Calculated properties

Q: What does ωB97M-V//ωB97X-D3(BJ) give for gaseous Cu(thd)2 (name: bis(2,2,6,6-tetramethyl-3,5-heptanedionato)copper)?
A: The energy of the relaxed anion relative to the anion at the neutral geometry is -0.81 eV.